First-principles data

DFT-HSE06 run on C vacancy (V_C) near the interface of SiO2 with the polar basal faces of 4H-SiC, interface 1 (SiO2 on the silicon face, (0001), of 4H-SiC), 3.8 Å into the 4H-SiC (remark: one site in one model; this method missed its lab check) finished: transition level above valence band of 4H-SiC (+2/+1) = 1.39 eV, transition level above valence band of 4H-SiC (+1/0) = 1.59 eV, transition level above valence band of 4H-SiC (0/-1) = 2.58 eV, transition level above valence band of 4H-SiC (-1/-2) = 2.63 eV